Compound & Symmetry & Case & Functional & Remark & Result & lab value \\
\hline
ZrAl3-type Pd3Tl & I4/mmm & +1.5% biaxial strain in the (110) plane & GGA-PBE & doubtful & density of states within about 0.2 eV of the Fermi level 0.355 states/eV per atom & - \\
SZn & P3m1 & - & PBE+D3(BJ) & - & computed smallest direct gap 1.981 eV & SZn (zinc blende, F-43m): band gap 3.68 eV (direct, bulk) \\
PrMnCo & Ima2 & -2.4% biaxial strain in the (001) plane & GGA-PBE & - & volume 15.6 Å³ per atom & - \\
MnTe & P6_3/mmc & +3.6% biaxial strain in the (0001) plane, other dimensions held & GGA-PBEsol & doubtful & density of states within about 0.2 eV of the Fermi level 0.296 states/eV per atom & - \\